Crystal  System  Functional  Remark  Electronic reaction energy [eV]  Reaction free energy with each gas at 1 bar (200 °C) [eV]  Reaction free energy with each gas at 1 bar (300 °C) [eV]  Reaction free energy with each gas at 1 bar (400 °C) [eV]
reaction Ru(acac)3(g) + 9 HCOOH(g) → Ru(s) + 24 CO(g) + 39/2 H2(g)  acac: acetylacetonate  rev-vdW-DF2  this method missed its lab check, putting depositions too far uphill  31.27  3.59  -1.07  -5.76
reaction Mo(acac)3(g) + 3/4 (CH3)3CNH2(g) → Mo(s) + 3/4 CH3CN(g) + 27/4 C2H4(g) + 3 CO2(g)  acac: acetylacetonate  RPBE//rev-vdW-DF2  this method missed its lab check, putting depositions too far uphill  4.23  -2.95  -4.30  -5.64